Calculated properties

According to r2SCAN+SOC, the (10-11) surface of Ti2Ta [P6/mmm] (9.1 Å film) (remark: doubtful: a label or description may not fit the structure that was computed) has a work function of 4.48 eV. According to PBEsol, the (10-10) surface of Sc4Rh2NiGa [R-3m] (3.9 Å film) has a work function of 3.23 eV. At the r²SCAN level, a (010)-oriented surface of V6Mo2Mn [C2/m] (4.3 Å thick layer) shows a work function of 4.71 eV. According to HSE06, the (110) surface of Sr2MgSn [Fm-3m] (11.3 Å film) (remark: doubtful) has a work function of 2.83 eV. At the PBEsol level, the (110) surface of Ag5Cu [P4/mmm] (6.0 Å film) shows a work function of 4.50 eV. According to AM05, a (010)-oriented surface of Ca6O5F [C2/m] (10.1 Å thick layer) has a work function of 1.54 eV. According to OFR2, a thin film exposing the (010) face of Ni2GaP (thickness t ≈ 8 Å (ordered-cell indices)) has a work function of 4.72 eV. According to LDA, a (10-10)-oriented surface of Zr3CoNi2Al3 [P-62m] (5.9 Å thick layer) has a work function of 3.76 eV. According to r2SCAN+rVV10, the (100) surface of CoCuAl [P21/m] (11.5 Å film) (remark: doubtful: the cells may be in different spin or electronic states, so their differences needn't come from the stated change) has a work function of 4.42 eV. According to r²SCAN, a (001)-oriented surface of MgZrRh [Pnma] (12.2 Å thick layer) has a work function of 3.45 eV. According to r²SCAN, a (100)-oriented surface of Ni2InSn2 [Pmmn] (4.4 Å thick layer) has a work function of 4.43 eV. According to PBEsol, a (100)-oriented surface of Pu2Ni2Sn [P4/mbm] (3.5 Å thick layer) (remark: not the ground state) has a work function of 2.94 eV.